Compound & Theory & Remark & Result \\
\hline
single Mn adatom at a close-packed step on vicinal Al(100) & transition-state theory on PBEsol with r2SCAN+rVV10's prefactor & the same calculation in r2SCAN+rVV10 missed its lab check on barriers; the adatom is metastable, as it's lower once it enters or rearranges the surface & per-path rate constant for adatom hopping on the terrace at 25 °C 0.00064 s⁻¹; per-path rate constant for adatom hopping on the terrace at 100 °C 0.99 s⁻¹; per-path rate constant for adatom hopping on the terrace at 250 °C 4300 s⁻¹; per-path rate constant for adatom hopping on the terrace at 400 °C 440000 s⁻¹ \\
a single Bi adatom at a B step (with a triangular microfacet) of Pt(111) & transition-state theory on PBEsol & the same calculation in r2SCAN+rVV10 missed its lab check on barriers & per-path rate constant for adatom hopping on the terrace at 25 °C 9.2e+07 s⁻¹; per-path rate constant for adatom hopping on the terrace at 100 °C 6.6e+08 s⁻¹; per-path rate constant for adatom hopping on the terrace at 250 °C 6.2e+09 s⁻¹; per-path rate constant for adatom hopping on the terrace at 400 °C 2.2e+10 s⁻¹ \\
single Pt adatom at a close-packed step on vicinal Ag(100) & transition-state theory on PBEsol with r2SCAN+rVV10's prefactor & the same calculation in r2SCAN+rVV10 missed its lab check on barriers; the adatom is metastable, as it's lower once it enters or rearranges the surface & per-path rate constant for adatom hopping on the terrace at 25 °C 2.3e-07 s⁻¹; per-path rate constant for adatom hopping on the terrace at 100 °C 0.0015 s⁻¹; per-path rate constant for adatom hopping on the terrace at 250 °C 35 s⁻¹; per-path rate constant for adatom hopping on the terrace at 400 °C 9000 s⁻¹ \\
single adatom of Ti at a step of type A (square microfacet) on Re(0001) & transition-state theory on RPBE with r2SCAN+rVV10's prefactor & the same calculation in r2SCAN+rVV10 missed its lab check on barriers; only a scale, as the barrier is under 3 kT & per-path rate constant for adatom hopping on the terrace at 250 °C 1.5e+11 s⁻¹; per-path rate constant for adatom hopping on the terrace at 400 °C 2.8e+11 s⁻¹ \\
single Co atom adsorbed at the B step edge (triangular microfacet) of Os(0001) & transition-state theory on r2SCAN+rVV10 & this method missed its lab check on barriers & per-path rate constant for adatom hopping on the terrace at 25 °C 2.1e+08 s⁻¹; per-path rate constant for adatom hopping on the terrace at 100 °C 1.5e+09 s⁻¹; per-path rate constant for adatom hopping on the terrace at 250 °C 1.3e+10 s⁻¹; per-path rate constant for adatom hopping on the terrace at 400 °C 4.4e+10 s⁻¹ \\
a single Pt adatom at a B step (with a triangular microfacet) of Pd(111) & transition-state theory on r2SCAN+rVV10 with PBEsol's prefactor & this method missed its lab check on barriers; the adatom is metastable, as it's lower once it enters or rearranges the surface; the slab's magnetism may be an artefact; only a scale, as the barrier is under 3 kT & per-path rate constant for adatom hopping on the terrace at 400 °C 9.1e+10 s⁻¹ \\
a single Au adatom at a close-packed step of Rh(100) & transition-state theory on PBEsol & the same calculation in r2SCAN+rVV10 missed its lab check on barriers & per-path rate constant for adatom hopping on the terrace at 25 °C 17 s⁻¹; per-path rate constant for adatom hopping on the terrace at 100 °C 2800 s⁻¹; per-path rate constant for adatom hopping on the terrace at 250 °C 970000 s⁻¹; per-path rate constant for adatom hopping on the terrace at 400 °C 2.5e+07 s⁻¹ \\
single In adatom at a close-packed step on vicinal Ir(100) & transition-state theory on RPBE with r2SCAN+rVV10's prefactor & the same calculation in r2SCAN+rVV10 missed its lab check on barriers & per-path rate constant for adatom hopping on the terrace at 25 °C 210000 s⁻¹; per-path rate constant for adatom hopping on the terrace at 100 °C 6e+06 s⁻¹; per-path rate constant for adatom hopping on the terrace at 250 °C 2.8e+08 s⁻¹; per-path rate constant for adatom hopping on the terrace at 400 °C 2.3e+09 s⁻¹ \\
single Cu adatom at a close-packed step on vicinal V(110) & transition-state theory on PBEsol & the same calculation in r2SCAN+rVV10 missed its lab check on barriers & per-path rate constant for adatom hopping on the terrace at 25 °C 2.4e+08 s⁻¹; per-path rate constant for adatom hopping on the terrace at 100 °C 1.4e+09 s⁻¹; per-path rate constant for adatom hopping on the terrace at 250 °C 1.1e+10 s⁻¹; per-path rate constant for adatom hopping on the terrace at 400 °C 3.2e+10 s⁻¹ \\
single Sn adatom at a close-packed step on vicinal Mo(110) & transition-state theory on RPBE with r2SCAN+rVV10's prefactor & the same calculation in r2SCAN+rVV10 missed its lab check on barriers & per-path rate constant for adatom hopping on the terrace at 25 °C 670000 s⁻¹; per-path rate constant for adatom hopping on the terrace at 100 °C 1.3e+07 s⁻¹; per-path rate constant for adatom hopping on the terrace at 250 °C 4e+08 s⁻¹; per-path rate constant for adatom hopping on the terrace at 400 °C 2.7e+09 s⁻¹ \\
a single Ir adatom at a B step (with a triangular microfacet) of Au(111) & transition-state theory on r2SCAN+rVV10 & this method missed its lab check on barriers; the adatom is metastable, as it's lower once it enters or rearranges the surface; functionals disagree on its spin; only a scale, as the barrier is under 3 kT & per-path rate constant for adatom hopping on the terrace at 400 °C 1.7e+11 s⁻¹ \\